DFT results

Calculations on B on Si's site next to S on O's site in α-quartz SiO2 (space group P3221) (charge +2, C1 symmetry, local vibrational mode: the 2nd highest of 2, mainly a stretch of O-B) with r²SCAN (remark: its lab check passed, but had no case like this; may lie within the host's longitudinal optical band) yield a harmonic wavenumber of 1277 cm-1 and a harmonic wavenumber (¹⁰B in place of ¹¹B at the defect's B) of 1287 cm-1.